Computed values

DFT-r2SCAN gives dilute substitutional Zr on the Ta site in hexagonal TaB$_{2}$ a solution energy E$_{sol}$ at solute saturation of -0.24 eV, a solute misfit volume of 2.9 Å³ per solute atom and a strongest impurity–vacancy binding energy (vacancy on a neighbouring site) of -0.18 eV.